First-principles data

At the r²SCAN+U level, Sr16Ni15PdO48 [Cm, no. 8] shows a compression modulus of 95 GPa.